Simulation summary

FeAl3Si2 (I4cm), neutral vacant Fe site, 24-site supercell, all Δμ = 0 relative to the elemental phases by mBEEF -> formation energy 2.75 eV
SrMg2Sn2 (P4/nmm), neutral Mg vacancy (4-fold site), 30-atom cell, from the pure elements by r2SCAN -> formation energy 1.74 eV
YScGe2 (Pmc2_1), (010) surface plane, t_film = 11.1 Å by r2SCAN+D3(BJ)-ATM -> work function 3.49 eV
HfTi3Zn4 (P4/mmm), neutral vacant Hf site, 32-atom supercell by r2SCAN (remark: doubtful: the result may have an error that comes from the set-up or the analysis) -> mean outward shift of the defect site's first shell of neighbours -0.108 Å
WO3 (tungsten(VI) oxide) (P2_12_12_1), S substituting for O (site 3 of 3), 1 out of 24 by PBEsol -> substitution energy 3.54 eV
Ag5Sn (C2/m) by PET-OMat-S (machine-learned potential) -> volume 18.8 Å³/atom
NbO (Pm-3m) by HSE06 -> density of states within about 0.4 eV of the Fermi level 0.258 states/eV per atom
Au3Cu2 (Immm) by PBEsol -> volume 14.8 Å³/atom
BaAl2Ge2 (I4/mmm), Si substituting for Ge, 1 in 10 by SOGGA (remark: doubtful: it includes the strain energy of another functional's geometry) -> substitution energy 0.22 eV
ZrAgCu (P-6m2), neutral C interstitial, 36-atom supercell by HISS -> density of states within about 0.4 eV of the Fermi level 0.470 states/eV per atom
Mg2SSe (I-42d), (110) surface, 8.2 Å film by GAM -> electron affinity 3.17 eV
CsAu3S2 (P-3m1) by HSE06 -> computed widest gap near the Fermi level 3.084 eV, computed gap between filled and empty levels 3.084 eV
Mg3Y3IrPt2 (P-62m) by HSE06 (remark: doubtful: it includes the strain energy of another functional's geometry) -> formation energy -0.94 eV/atom
Hf2CoGe2 (Cmmm), Ir substituting for Co, 1 out of 6 by SG4 -> density of states within about 0.4 eV of the Fermi level 0.461 states/eV per atom
In5Ga3Te4Se4 (Cm), neutral vacant In site (site 5 of 5), 48-atom supercell by LDA (remark: doubtful: the moment doesn't fit the electron count, so bands are partly filled on this k-mesh) -> net spin moment of the cell 0.522 μB, largest spin moment on one atom 0.140 μB
TiCu8 (I4/mmm) by r2SCAN -> volume 12.0 Å³/atom